DFT results

## reaction ZrCl4* + SiCl3* → ZrCl3* + SiCl4* on Si-terminated ZrSi2(021) (axes c < a < b)
rev-vdW-DF2 results
remark: close to its periodic image, so may depend on the cell's size; a lower path, on which other bonds change too, may exist; further bonds break past the saddle
Zr-Cl bond length in the transition state (breaking bond): 2.93 angstrom
Cl···Si distance in the TS geometry (bond making): 2.17 angstrom
abs(ν_imag) at the TS, rigid slab: 33 cm⁻¹
Bader charge on the adsorbate in the transition state (net): -0.70 e
E_ZPE(TS) − E_ZPE(IS): -0.01 eV